{"compound": "SrCa2Zn2Ga2", "space_group": "R-3m", "method": "PET-OMAD-S (machine-learned potential)", "c44 [GPa]": 24.42, "ν_H": 0.211, "longitudinal acoustic velocity (polycrystalline average) [km/s]": 3.812, "v_t (polycrystal) [km/s]": 2.306, "θ_D^el [K]": 260.1}
{"compound": "AgInSn2", "space_group": "P4/mmm", "method": "MACE-MPA-0 (machine-learned potential)", "c44 [GPa]": 8.00, "ν_H": 0.402, "longitudinal acoustic velocity (polycrystalline average) [km/s]": 2.658, "v_t (polycrystal) [km/s]": 1.075, "θ_D^el [K]": 123.4}
{"compound": "TiNb2Ru3", "space_group": "P4/mmm", "method": "PET-MAD-S 1.6 (machine-learned potential)", "c44 [GPa]": 63.13, "ν_H": 0.341, "longitudinal acoustic velocity (polycrystalline average) [km/s]": 5.246, "v_t (polycrystal) [km/s]": 2.579, "θ_D^el [K]": 345.6}
{"compound": "V2CoNiSi2", "space_group": "R-3m", "method": "PET-OMat-S (machine-learned potential)", "remark": "doubtful: it relaxed to a cell whose proportions differ from the given one's by over 8%", "c44 [GPa]": 79.79, "ν_H": 0.355, "longitudinal acoustic velocity (polycrystalline average) [km/s]": 6.479, "v_t (polycrystal) [km/s]": 3.074, "θ_D^el [K]": 430.0}
{"compound": "ZnInPSe", "space_group": "R3m", "method": "DFT-PBEsol", "c44 [GPa]": 25.05, "ν_H": 0.303, "longitudinal acoustic velocity (polycrystalline average) [km/s]": 4.551, "v_t (polycrystal) [km/s]": 2.421, "θ_D^el [K]": 279.0}
{"compound": "Ca4Ir", "space_group": "I41/amd", "method": "PET-MAD-S 1.6 (machine-learned potential)", "c44 [GPa]": 17.38, "ν_H": 0.259, "longitudinal acoustic velocity (polycrystalline average) [km/s]": 3.913, "v_t (polycrystal) [km/s]": 2.232, "θ_D^el [K]": 228.9}
{"compound": "La4In2O", "space_group": "I4/mmm", "method": "MACE-MPA-0 (machine-learned potential)", "c44 [GPa]": 13.47, "ν_H": 0.322, "longitudinal acoustic velocity (polycrystalline average) [km/s]": 3.511, "v_t (polycrystal) [km/s]": 1.800, "θ_D^el [K]": 194.3}
{"compound": "trimanganese silicide", "space_group": "R-3m", "measured": "Mn3Si (DO3, Fm-3m): ordered moment = 1.72 μB (for Mn, B site)", "method": "DFT-PBEsol", "c44 [GPa]": 159.4, "highest spin magnetic moment among all atomic sites [μB]": 1.603, "ν_H": 0.351, "longitudinal acoustic velocity (polycrystalline average) [km/s]": 6.878, "v_t (polycrystal) [km/s]": 3.296, "θ_D^el [K]": 495.1}
{"compound": "HfSiSe4", "space_group": "I41/a", "method": "PET-OMat-S (machine-learned potential)", "c44 [GPa]": 15.73, "highest Γ-point phonon frequency of the simulation cell [cm^-1]": 344.4, "ν_H": 0.349, "longitudinal acoustic velocity (polycrystalline average) [km/s]": 4.184, "v_t (polycrystal) [km/s]": 2.015, "θ_D^el [K]": 239.5}
{"compound": "NaZn2GaO4", "space_group": "I-42m", "method": "MACE-MPA-0+D3(BJ) (machine-learned potential)", "c44 [GPa]": 54.63, "highest Γ-point phonon frequency of the simulation cell [cm^-1]": 613.8, "ν_H": 0.366, "longitudinal acoustic velocity (polycrystalline average) [km/s]": 5.565, "v_t (polycrystal) [km/s]": 2.559, "θ_D^el [K]": 369.4}
{"compound": "La5Ag3", "space_group": "P4/mmm", "method": "MACE-MPA-0 (machine-learned potential)", "c44 [GPa]": 19.91, "ν_H": 0.301, "longitudinal acoustic velocity (polycrystalline average) [km/s]": 2.819, "v_t (polycrystal) [km/s]": 1.504, "θ_D^el [K]": 160.7}
{"compound": "La3Rh2In3", "space_group": "P-62m", "method": "SevenNet-0 (machine-learned potential)", "c44 [GPa]": 17.26, "ν_H": 0.387, "longitudinal acoustic velocity (polycrystalline average) [km/s]": 3.349, "v_t (polycrystal) [km/s]": 1.437, "θ_D^el [K]": 163.0}
{"compound": "VPt8", "space_group": "I4/mmm", "method": "PET-OMat-S (machine-learned potential)", "c44 [GPa]": 101.2, "ν_H": 0.365, "longitudinal acoustic velocity (polycrystalline average) [km/s]": 4.153, "v_t (polycrystal) [km/s]": 1.916, "θ_D^el [K]": 259.1}
{"compound": "CdZnTe2", "space_group": "P3m1", "method": "DFT (LDA)", "c44 [GPa]": 13.88, "ν_H": 0.351, "longitudinal acoustic velocity (polycrystalline average) [km/s]": 3.512, "v_t (polycrystal) [km/s]": 1.684, "θ_D^el [K]": 180.5}
{"compound": "TiPdCuIn", "space_group": "F-43m", "method": "DFT-PBEsol", "c44 [GPa]": 81.44, "ν_H": 0.388}
{"compound": "LaRuCoB2", "space_group": "I-4m2", "method": "MACE-MPA-0 (machine-learned potential)", "c44 [GPa]": 30.48, "ν_H": 0.281, "longitudinal acoustic velocity (polycrystalline average) [km/s]": 4.728, "v_t (polycrystal) [km/s]": 2.607, "θ_D^el [K]": 354.6}